Calculated properties

Pt$_7$Ca$_3$B$_2$ in R$\bar{3}$m
functional: isotropic Eliashberg theory in PBEsol, with spin-orbit coupling
superconducting temperature by isotropic Eliashberg theory, with spin-orbit coupling: 0.0 K

Ta2Te2S in P21/m
functional: isotropic Eliashberg theory in PBEsol, with spin-orbit coupling
superconducting temperature by isotropic Eliashberg theory, with spin-orbit coupling: 1.1 K